At the GAM level, SrCaSb2N2 [Pm] shows an energy of mixing from CaSbN and SrSbN in the P21/m structure of 19.90 meV/atom.